Computed values

Q: What does r2SCAN give for C in place of Si at the interface of TiSi(010) on Si(110) (1.59×10¹⁴ per cm²) (remark: another sort of site lies lower; the contact is strongly strained; an idealized interface; this method failed its lab check)?
A: The segregation energy (from the interior of Si) is -0.90 eV, the segregation energy (from the interior of TiSi) is -1.21 eV and the partition energy (inside TiSi less inside Si) is 0.31 eV.

Task: estimate the r2SCAN+rVV10 result for a PtO2(110)/Na2S(110) stack.
Answer: work of separation 2.01 J/m², shortest distance across 2.12 Å and interface dipole 3.00 eV

Task: estimate the r2SCAN+rVV10 with HSE06 band edges result for IrAs3(110) on ZnTe(110).
Answer: valence offset (film less substrate) 1.16 eV and conduction offset (film less substrate) -0.15 eV

Task: estimate the r2SCAN with HSE06 band edges result for AuIn2/c-BN(110) (remark: this method failed its lab check).
Answer: electron barrier 2.03 eV and hole barrier 3.76 eV

Q: What does r2SCAN with HSE06 band edges give for NiSi/Si(100), with segregated Ga (remark: this method failed its lab check)?
A: The electron barrier is 0.58 eV and the hole barrier is 0.54 eV.

Task: estimate the r2SCAN+rVV10 result for an Al(100)/NdSF(001) stack (remark: this method failed a lab check: work of separation).
Answer: work of separation 0.84 J/m²

Q: What does r2SCAN+rVV10 give for a HoS(100)/PtS(101) stack?
A: The shortest distance across is 2.63 Å and the interface dipole is -2.69 eV.

Q: What does r2SCAN+rVV10 give for a Ti4O5(100)/YInO3(10-10) stack?
A: The shortest distance across is 1.76 Å and the interface dipole is -0.49 eV.